Computed values

At the HSE06 ΔSCF on r²SCAN geometries level, Ca on Hf's site next to S on O's site in monoclinic HfO2 (P21/c) (charge -2, on the O site with 3 Hf at 2.04 to 2.14 Å, atom: S with 4 Hf at 2.37 to 3.13 Å, 8 O at 2.66 to 3.04 Å and 1 Ca at 2.70 Å, part of the defect) (remark: such values missed their lab check, which had only other elements) shows a S 2p BE shift referenced to the sulfur-on-oxygen defect with charge 0 of -0.66 eV.
At the r2SCAN level, interstitial H at the Sb core of the 30° Shockley partial in GaSb (F-43m) (Burgers vector 1/6⟨112⟩, line along ⟨110⟩, glide plane (111), core structure: glide set, with its core atoms paired along the line, one defect per 17.3 Å of line) (remark: this method missed its lab check in Si; includes the potential of a charged line, which depends on the cell) shows a defect–dislocation binding energy at E_F = E_V + 0.09 eV, positive for attraction of 0.71 eV and a defect–dislocation binding energy at E_F = E_V + 0.36 eV, positive for attraction of 1.15 eV.
At the ωB97M-V//ωB97X-D3(BJ) level, the gas-phase dissociation ScCl3(py)⁺ → ScCl3 + pyridine⁺ (py: pyridine) (remark: not checked against measurements) shows an energy of dissociation at 0 K of 1.09 eV.
At the optB86b-vdW on r²SCAN geometries level, vanadium diffusing by the vacancy mechanism in hexagonal AlNTi₂ (P6₃/mmc) (on the Al sublattice, in a pair with one Al vacancy) shows a m_V at the TS of 0.81 μ_B.
At the PBEsol at r²SCAN's lattice level, a nearest-neighbor Si(Al)–Ga(Al) pair in alpha-Al₂O₃ (R3̄c) (charge state -1, C3 symmetry) shows an average distance between the defect Si atom and 6 neighboring O atoms of 1.817 Å.
At the r2SCAN level, a Ga atom (bonded to 4 O at 1.80 to 1.89 Å) in a-InGaO (In:Ga = 1:5) (undefected host, quenched structure no. 8) (remark: such values missed their lab check; a learned potential made the glass) shows a nuclear quadrupole coupling constant C_Q of ⁷¹Ga of -19.3 MHz and an asymmetry parameter of the nuclear quadrupole interaction of 0.62.
According to LAK on r²SCAN geometries, an O atom (neighbours Ga at 1.91 Å (which has 4 O), Zn at 1.96 Å (4 O), Zn at 1.98 Å (3 O), Zn at 1.98 Å (3 O); 2.64 Å from the defect) at an O vacancy holding one H (charge +1; as H on metal; the missing O was bonded to 5 Zn; nearest metals Zn at 2.1 Å, Zn at 2.1 Å, Zn at 2.4 Å, Zn at 2.4 Å and Zn at 2.8 Å) in a-GaZnO (Ga:Zn = 1:5) (remark: such values missed their lab check; a learned potential made the glass; the sign means little, as η is near 1) has a NQCC C_Q for ¹⁷O of -2.42 MHz and an asymmetry parameter of the nuclear quadrupole interaction of 0.94.
At the PBEsol ΔSCF on HSE06 geometries level, a Hf atom (bonded to 4 O at 1.95 to 2.09 Å and 2 F at 2.11 to 2.24 Å; bonded to the added F; 0.6 Å into the amorphous HfO2 from the interface) at an O vacancy with added 2 F (charge 0; 0.8 Å into the amorphous HfO2 from the interface) in a stack of amorphous HfO2 on amorphous SiO2 (remark: atoms' shifts narrowly missed their lab check; one small model of the interface; includes a wider rearrangement of the stack; the frozen core made Hf's shifts 21% too large in test molecules) shows a hafnium 4f binding energy minus its average over the interior of the amorphous HfO₂ lacking the defect of 0.58 eV, an initial-state part of ΔE_B(Hf 4f) w.r.t. the mean E_B of interior sites in amorphous HfO₂ with the defect absent of 0.30 eV and a core-hole relaxation contribution to the Hf 4f chemical shift vs. the defect-free a-HfO₂ interior average of 0.28 eV.
At the ωB97M-V/C-PCM//B3LYP-D4 level, the reaction of Si(OH)₃-OH with H₃PO₄ in water that breaks the Si-O bond (4 additional explicit H₂O, etchant at 1 mol L⁻¹, associative reaction path) (remark: this method missed its lab check) shows a ΔG(TS3, Si–O cleavage) vs. separated reactants at 25 °C of 42.0 kJ mol⁻¹ and a relative Gibbs energy of the post-reaction complex (25 °C, separated reactants as zero) of 9.8 kJ mol⁻¹.
At the rev-vdW-DF2 level, an ordered monolayer of the amine C10H6F17N (R-NH2 → RNH2*, R = 1H,1H,2H,2H-perfluorodecyl) on clean monoclinic ZrO₂(1̄11) (remark: not checked against measurements; a small difference, which magnifies errors) shows a differential reaction energy per molecule from 2.25 to 3.38 molecules/nm² (negative = favorable) of -1.2 eV.
According to r2SCAN, polar orthorhombic (Pca21) Hf0.5Zr0.5O2 with Y on 9.38% of the cation sites and V on 9.38% of the cation sites (stress-free, one quasi-random Hf13Zr13Y3V3O64 cell, uniform polarization reversal through the tetragonal structure) (remark: the same calculation in r2SCAN+rVV10 missed its lab check; the polar phase is strongly distorted; real films switch at far lower fields) has a forward intrinsic coercive field (maximum-slope estimate from the switching path) of 18.0 MV/cm and a backward intrinsic coercive field (maximum-slope estimate from the switching path) of 12.7 MV/cm.
At the r2SCAN level, the Cu(La) defect in hexagonal La₂O₃ (P3̄m1) (charge state -2) shows a Bader charge on a single La atom at 5.8 Å from the defect centre of 2.08 e and a Bader charge on a single La atom at 5.9 Å from the defect centre of 2.08 e.
According to r²SCAN+rVV10, the reaction SiF4(g) → SiF3* + F* (dissociative adsorption; SiF3 goes to the Si rest atom and F to the Si adatom) at an adatom and the nearest rest atom (bare Si and bare Si) on clean adatom-reconstructed Si(111)-2×2 (in-plane supercell area of 1.54 nm²) has a silicon-silicon distance at the transition state for the bond the reaction forms of 2.38 Å, a TS bond length of the new F-Si bond of 2.20 Å and a saddle-point distance R(Si···F) of the bond broken in the reaction of 1.81 Å.
At the PBE0-D3(BJ)/SMD//B3LYP-D4 with no outer waters level, the aqueous conversion of [Ce(C6H4O2)2(C6H5O2)(OH)]³⁻ (roughly octahedral, doublet, ligand bound by 5 phenolic O, protonated at phenolic O) to [Ce(C6H4O2)3]³⁻ (octahedral, doublet, ligand bound by 6 phenolic O) (balanced by liquid water; ligand, in any protonation state: catecholate) (remark: not checked against measurements) shows a standard Gibbs free energy change at 25 °C of -15.0 kJ mol⁻¹.
At the LAK on r²SCAN geometries level, a Zn atom (bonded to 4 O; 2.74 Å from the defect) at two interstitial H from a split H2 (charge 0; as one H on metal and a hydroxyl; the metals nearest to either H are Zn at 1.7 Å, Zn at 1.8 Å, In at 2.7 Å, Zn at 2.7 Å and Zn at 2.7 Å) in amorphous In-Ga-Zn-O (In:Ga:Zn = 5:1:6) (remark: such values missed their lab check; a learned potential made the glass) shows a C_Q(⁶⁷Zn) of 22.8 MHz.
At the r²SCAN+rVV10//rev-vdW-DF2 level, AlH2Cp(ads) → AlH₂(ads) + C5H5(ads) on Al/Ru-terminated RuAl (110) (remark: the same calculation in rev-vdW-DF2 missed its lab check; an adsorbate's ring lies on the surface, and has nearly left its metal; only an estimate, as no saddle converged; the slab's lower magnetic state isn't used; further bonds break past the saddle) shows a forward activation barrier from the adsorbed reactant of 0.81 eV.
According to ωB97X-D3(BJ), gaseous Co(CO)2(NO)(PMe3)⁺ (doublet, cation of: dicarbonyl(nitrosyl)(trimethylphosphine)cobalt) has an energy of zero-point vibrations of 3.785 eV.
At the harmonic transition-state theory on rev-vdW-DF2 level, the reaction chd* → cyclo[CH2CHCHCHCHCH]* + H* on Rh(111) precovered with 1.9 (EtCp) per nm² (1.57 nm² cell, chd: 1,3-cyclohexadiene) (remark: this method missed its lab check on clean surfaces' barriers; may be too fast, as any rise to the separated fragments isn't counted) shows a log10(k_f/s⁻¹) at 200 °C of 10.4, a log10(k_f/s⁻¹) at 300 °C of 10.9 and a log10(k_f/s⁻¹) at 400 °C of 11.2.
According to HSE06, V_O with 2 N substituting for 2 adjacent O, near the amorphous HfO₂/amorphous In₃GaZn₂O₈ interface (depth in a-In₃GaZn₂O₈ = 0.5 Å, relative to interface 1) (remark: one site in one model; involves a charge at which two N have bonded as N2 or its anion; the defect moves or rebonds away from this site) has a total spin magnetic moment (q = +5) of 1 μ_B and a peak single-atom spin from Hirshfeld population analysis, on N, in the +5 charge state of 0.44 μ_B.
According to r2SCAN, an oxygen vacancy close to the interface between amorphous SiO₂ and (010) β-Ga₂O₃ (site 0.9 Å inside β-Ga₂O₃, measured from interface 1, coordinated by 3 Ga) (remark: one site in one model; the same calculation in HSE06 missed its lab check) has a U_eff = E(q+1) + E(q−1) − 2E(q) at q = +1 of -0.32 eV.
According to r²SCAN on PBEsol geometries, Cl randomly substituted for Ru in hexagonal Ru (P6₃/mmc) (3.1 for every 100 atomic sites of the perfect crystal) has a density of states at the Fermi level of 0.79 states/(eV atom).
At the r²SCAN+rVV10 level, a gain peak (mostly the bend of OH bonded to Si) in the infrared difference spectrum (after less before, reacting groups only, field normal to the surface, 20 cm-1 line width) of the step O-SiMe3* + ZrCp(NMe2)3 → O-Zr(C5H5)(NMe2)2* + SiMe3(NMe2) (earlier: SiMe3(NMe2) binds at O-H and loses NMe2 as HNMe2) on (101) surface of α-cristobalite SiO₂ with 4.9 Q³ silanols/nm² (in-plane cell area of 1.6 nm²) (remark: not checked against measurements; the product may have lower forms) shows a ΔI_IR gained per cell (equal-height single line) of 65 km/mol.
At the r2SCAN level, an O atom (bonded to 1 Ga and 2 Zn; 2.94 Å from the defect) at interstitial H (charge -1; as a hydroxyl; nearest metals Zn at 2.4 Å, Ga at 2.4 Å, Zn at 2.5 Å, Zn at 2.6 Å and Ga at 2.6 Å) in amorphous In-Ga-Zn-O (In:Ga:Zn = 1:3:6) (remark: such values missed their lab check; a learned potential made the glass; metals trap two of the electrons, and in HSE06 such forms are almost never as stable as charge +1; includes a lasting rearrangement of the glass) shows a NQCC C_Q for ¹⁷O of 4.54 MHz and an asymmetry parameter of the nuclear quadrupole interaction of 0.68.
At the TASK on r²SCAN geometries level, anatase TiO2 (I41/amd) with Sb on 6.25% of the Ti sites (1.8×10²¹ cm⁻³) (periodic array of neutral dopants, at the undoped r2SCAN lattice, no spin-orbit coupling) (remark: not checked against measurements) shows a height of the Fermi level above the conduction band bottom in the undoped crystal with the same free-electron density and a uniform neutralising background of 0.435 eV.
At the rev-vdW-DF2//r²SCAN+rVV10 level, the etch reaction MgF2(s) + 2 Hacnac(g) → Mg(acnac)2(g) + 2 HF(g) (acnac = 4-iminopent-2-en-2-olate) of bulk MgF2 (P42/mnm) (remark: only r2SCAN+rVV10 has a lab check's verdict) shows a ΔE_rxn per atom removed (overall reaction) of 3.07 eV.
According to r²SCAN+rVV10//rev-vdW-DF2, CH₃* dissociation to CH₂* + H* on the Ti₅Si₃(0001) surface exposing both Si and Ti (remark: not checked against measurements; run without spin, with rev-vdW-DF2's change with spin added; the program warned about an electronic state) has a reaction energy with each species adsorbed separately of -0.66 eV.
At the r²SCAN ΔSCF on HSE06 geometries level, an Al atom (bonded to 1 H at 1.73 Å and 4 N at 1.93 to 1.97 Å; bonded to the added H; 4.0 Å into the Al0.25Ga0.75N from the interface at the N face (000-1) of Al0.25Ga0.75N) at interstitial H (charge -1; 4.5 Å into the Al0.25Ga0.75N from the interface at the N face (000-1) of Al0.25Ga0.75N) in a stack of SiO2 on the polar faces of Al0.25Ga0.75N (remark: atoms' shifts narrowly missed their lab check; one small model of the interface; the frozen core made Al's shifts 12% off in test molecules) shows a change in the same atom's Al 2p binding energy on introducing the defect of -0.68 eV.
At the HSE06 level, the Os(Ti) defect in rutile O₂Ti (-1 charge state, S = 1/2, approximate C2h symmetry) shows a net unpaired spin on all oxygen atoms combined of 0.20 electrons, a net unpaired spin on all osmium atoms combined of 0.78 electrons and a net unpaired spin on all titanium atoms combined of 0.02 electrons.
At the HSE06 ΔSCF on r²SCAN geometries level, an In atom (neighbours O at 2.02, 2.02, 2.07 and 2.16 Å; nearest metal Ga at 2.99 Å; 2.36 Å from the defect) at an O vacancy (charge +2; the missing O was bonded to 2 In, 1 Ga and 1 Zn; nearest metals Zn at 2.3 Å, Ga at 2.3 Å, In at 2.4 Å, In at 2.4 Å and Zn at 3.7 Å) in amorphous InGaZnO₄ cooled from the melt at 3 K/ps (remark: not checked against measurements; a learned potential made the glass; without the cell's charged background, about 0.2 eV higher per unit of positive charge) shows an In 3d chemical shift in binding energy, referenced to the average of all In sites in the defect-free film of 0.31 eV.
According to rev-vdW-DF2//r²SCAN+rVV10, the reaction Zr(SCH3)* + F* + CH3SH(g) → Zr(SCH3)2* + HF(g) at a top Zr atom (originally bonded to 6 F; already out on the surface, 6.4 Å from its lattice site) on fluorinated monoclinic ZrO2(-111), with 18.0 F per nm² (in a rebuilt form of the surface, 1.33 nm² cell) (remark: not checked against measurements; a state may be metastable; includes a rearrangement of the surface; the surface has many rebuilt forms, and lower ones may exist; the surface is metastable, as it has a lower form) has a reaction energy ΔE for taking up the ligand of 0.04 eV.
At the HSE06 level, an adatom of Sc on free-standing monolayer 2H-MoTe2 (remark: the same atoms are lower as another defect; such sites, shapes and spins missed their lab check) shows a height of the Sc atom above the outermost atomic plane (q = -1) of 1.89 Å and a Bader net charge on scandium in charge state -1 of 0.89 e.
At the transition-state theory with Eckart tunneling on ωB97M-V//ωB97X-D3(BJ) level, the gas-phase proton-transfer reaction SiH₃N(CH₃)₂ + CH₃C(O)OH → SiH₃OC(CH₃)(O) + HN(CH₃)₂ (remark: this method missed its lab check on rates; overstated, as the saddle lies below the reactants) shows a log10 of the high-pressure-limit rate constant (cm³ molecule⁻¹ s⁻¹) at 100 °C of -12.4, a log10 of the high-pressure-limit rate constant (cm³ molecule⁻¹ s⁻¹) at 200 °C of -13.0, a log10 of the high-pressure-limit rate constant (cm³ molecule⁻¹ s⁻¹) at 300 °C of -13.4 and a log10 of the high-pressure-limit rate constant (cm³ molecule⁻¹ s⁻¹) at 400 °C of -13.6.